- CdAlBiTe (R3m), temperature: 600, bands: hse06, carriers: holes, doping: 19: r²SCAN's bands fitted to HSE06's (with spin-orbit coupling) input bandgap (HSE06+SOC) 0.08 eV
- Ca2AuP (P21/m), temperature: 600, bands: hse06, carriers: electrons, doping: 19: r²SCAN's bands fitted to HSE06's (with spin-orbit coupling) input bandgap (HSE06+SOC) 0.82 eV
- Sc2SeS2 (Immm): r²SCAN's bands fitted to HSE06's (with spin-orbit coupling) input bandgap (HSE06+SOC) 2.08 eV
- TlW3Re3Se8 (R3), temperature: 900, bands: hse06, carriers: electrons, doping: 19: r²SCAN's bands fitted to HSE06's (with spin-orbit coupling) input bandgap (HSE06+SOC) 1.27 eV
- KPbLaSn2Te5 (R3m), temperature: 600, bands: hse06, carriers: electrons, doping: 19: r²SCAN's bands fitted to HSE06's (with spin-orbit coupling) input bandgap (HSE06+SOC) 0.60 eV
- As2Te2Se (P21/c), temperature: 600, bands: hse06, carriers: electrons, doping: 19: r²SCAN's bands fitted to HSE06's (with spin-orbit coupling) input bandgap (HSE06+SOC) 0.97 eV
- NaBaCdBi (F-43m), temperature: 300, bands: hse06, carriers: holes, doping: 19: r²SCAN's bands fitted to HSE06's (with spin-orbit coupling) input bandgap (HSE06+SOC) 0.34 eV
- cubic gallium mononitride, temperature: 300, bands: hse06, carriers: holes, doping: 19: r²SCAN's bands fitted to HSE06's (with spin-orbit coupling) input bandgap (HSE06+SOC) 3.00 eV